First-principles data

r2SCAN, for the best-conducting or the mean polarisation predicts that Hf₂OsP₂Rh [P2₁/m] (wavelength: 633, thickness: 10) has a first plasmon energy Ep (best-conducting or mean polarisation) of 22.22 eV.

r2SCAN, for the best-conducting or the mean polarisation predicts that GeIrLu [Pnma] (wavelength: 633, thickness: 10) has a first plasmon energy Ep (best-conducting or mean polarisation) of 19.04 eV.